formula & symmetry & system & theory & remark & lowest Γ-point phonon frequency excluding acoustic modes (imaginary reported as negative) [cm-1] \\
\hline
monoclinic HfSSe & No. 11 & -1.6% uniaxial strain along [001] & PBE+D3(BJ) & - & 60.61 \\
monoclinic ordered AlP$_{0.5}$As$_{0.5}$ & No. 8 & - & PET-OMAD-S (machine-learned potential) & - & 71.04 \\
half-Heusler BiPtY & - & -2% uniaxial strain along [111] & PBE & - & 107.4 \\
MnHfSi & P63/mmc & - & WC & doubtful & -170.9 \\
NaLiNb2O6 & R3 & - & MACE-MPA-0 (machine-learned potential) & - & 129.3 \\
hexagonal LiNa$_{2}$SbO$_{4}$ & No. 187 & - & PBEsol & - & 103.1 \\
wurtzite GaP & No. 186 & +0.75% biaxial strain in the (0001) plane & PBE & - & 77.32 \\
GeSiO4 & Cmmm & +1% uniaxial strain along [001] & PET-OMat-S (machine-learned potential) & - & 155.1 \\